* a-Ga-Zn-O (cation ratio Ga:Zn = 1:1), O atom (neighbours Ga at 1.89 Å (which has 3 O), Zn at 1.99 Å (4 O), Zn at 1.99 Å (4 O), Zn at 2.11 Å (4 O); 3.16 Å from the defect) at an O vacancy holding one H (charge 0; as H on metal; the missing O was bonded to 2 Ga and 1 Zn; nearest metals Ga at 1.9 Å, Ga at 1.9 Å, Zn at 2.0 Å, Ga at 3.6 Å and Ga at 3.6 Å): HSE06 on r²SCAN geometries (remark: not checked against measurements; a learned potential made the glass; it may ionize in a larger cell; this form is never the stable one in HSE06) ¹⁷O isotropic hfcc -82.1 MHz, ¹⁷O hyperfine coupling Axx (smallest-magnitude principal value) -73.2 MHz, intermediate-magnitude principal value of the ¹⁷O hyperfine tensor -73.6 MHz, oxygen-17 principal hyperfine parameter A of largest magnitude -99.6 MHz